First-principles data

When ordered BaTe0.25Se0.75 (space group Pm-3m) is calculated with HSE06, the calculated band gap is 2.70 eV.
When hexagonal O3Y2 (space group P-3m1) is calculated with PBE0@PBE, the calculated band gap is 6.65 eV. In the lab, O3Y2 (Ia-3) shows a band gap of 5.6 eV (approximate value).
When FeNiSeTe (space group P-6m2) (superlattice with a 4 + 4 repeat) is calculated with RPBE, the calculated band gap is 0.00 eV.
When ordered Ta0.5Nb0.5N (space group P-3m1) is calculated with PBE+SOC, the calculated band gap is 0.00 eV.